| formula | space group | method | calculated electronic band gap [eV] |
|---|---|---|---|
| As₂Ta | I4/mmm | DFT-PBEsol | 0.0 |